monoclinic Ga<sub>2</sub>O<sub>3</sub>, substitutional magnesium on the gallium site, in its lowest form at each charge
functional: HSEsol
remark: the supercell may bias an open shell's anisotropy; not checked against measurements
slope of the formation energy with tensile biaxial strain in the (001) plane (charge +1, Fermi level at the valence band top): -151 meV/%
slope of the formation energy with tensile strain under uniaxial stress along [100] (charge +1, Fermi level at the valence band top): -60 meV/%